According to BEEF-vdW, the calcium palladium oxide CaPd4O8 (space group R-3m) (+3% isotropic strain within the (0001) plane) has a V/N of 15.1 Å^3/atom.
According to HSE03, H6NiO3F3 (space group R3m) has a calculated bandgap energy of 0.00 eV.
At the r2SCAN meta-GGA level, the tantalum phosphide TaP (space group P-62m) shows an average DOS within approximately ±0.2 eV of the Fermi level of 0.383 states/eV per atom.
According to CHGNet 0.3.0 (machine-learned potential), CrSO6 (space group P4/mmm) has a lowest Γ-point phonon frequency excluding acoustic modes (imaginary reported as negative) of -597.2 cm^-1.